Crystal  Symmetry  System  Theory  Remark  Result
amorphous Al2O3 with 7.2 OH/nm²  -  reaction SiMe(NMe2)3 → SiMe(NMe2)2* + NMe2* (SiMe(NMe2)3 = tris(dimethylamino)(methyl)silane), 1.11 nm² cell, gas at 10 Pa  transition-state theory on ωB97M-V//r2SCAN+rVV10  r2SCAN+rVV10 missed its lab check on sticking probabilities; a lower path may exist; one patch of a glass that a learned potential made; other bonds change too; the slab has a lower form; with estimated vibrations  log10 of the net rate per site in s⁻¹ at 150 °C, ignoring competing reactions -13.2; log10 of the net rate per site in s⁻¹ at 250 °C, ignoring competing reactions -11.8; log10 of the net rate per site in s⁻¹ at 350 °C, ignoring competing reactions -10.8; log10 of the net rate per site in s⁻¹ at 450 °C, ignoring competing reactions -10.3
bare TiN(100) surface  -  dicarbonyl(methylcyclopentadienyl)(nitrosyl)molybdenum adsorbed on a full inhibitor layer of butanethiol (bound by BuSH → C4H9S* + ½ H2; 5.6 per nm²), less one molecule per cell,, 1.78 nm² cell  r2SCAN+rVV10  not checked against measurements; the reference layer relaxed to a lower form  energy change on adsorption of the intact molecule (negative if bound) -0.58 eV
sixfold-coordinated site on ScF3(100)  -  reaction ScCl* + F* + HCl(g) → ScCl2* + HF(g) at a top Sc atom (originally bonded to 6 F), 1.62 nm² cell  HSE06-D3(BJ)//r2SCAN+rVV10  not checked against measurements  ligand-uptake reaction energy 0.08 eV
Si(110), with one H on each top Si atom  -  etch step (*Si)(*SiH)SiF2 + HF(g) + HF(g) → (*SiH)SiF3 + *SiH + HF(g) (HF breaking the Si-Si back bond, with a second HF as the proton's relay; once the site has reacted with 1 HF), 1.25 nm² cell  rev-vdW-DF2//r2SCAN+rVV10  not checked against measurements  energy change on co-adsorbing the two unreacted molecules (negative means bound) -0.68 eV; reaction energy from separated reactants to separated products -1.81 eV; adsorbed product complex energy with respect to the isolated reactants -1.92 eV; E_des of the gaseous product 0.11 eV
Cu  Fm-3m  C_i center, most stable site, C next to 6 Cu, C taken from CH4 with release of H2  r2SCAN  this method missed its lab check on heats of solution  dissolution energy neglecting zero-point vibrations 3.94 eV; zero-point-corrected energy of solution ΔE_sol 3.38 eV
TiN(001)/amorphous Al2O3/TiN(001) with an excess of 5.2 O atoms nm⁻²  -  mean line of the regular N atoms inside the electrode in a stack  r2SCAN ΔSCF  one small model of the interface; the stack has a lower, rebuilt form  nitrogen 1s photoelectron binding energy E_b below the Fermi level, calibrated to one experimental reference line 397.29 eV
Si3N4  -  N primary knock-on atom (PKA), β-Si3N4 structure, off the threefold axes, bonded to 3 Si, 182-atom cell at 0 K, kicked along [-0.17 0.03 0.14 1], 56° from pointing at a bonded neighbour, on a line that passes 1.4 Å from the Si atom 1.0 Å ahead  r2SCAN molecular dynamics  not checked against measurements; from the kinematics of one head-on collision with a free atom  minimum incident Xe ion energy to transfer the threshold displacement energy (any surviving defect) 56.5 eV; electron beam energy threshold for any lasting displacement damage 113 keV
an adlayer of CN on Al-terminated Al3Ti(110)  -  1.4 nm² cell  r2SCAN+rVV10//rev-vdW-DF2  not checked against measurements  average formation energy per adsorbate at a coverage of 0.7 nm⁻², relative to gas-phase CH4, NH3 and H2 2.39 eV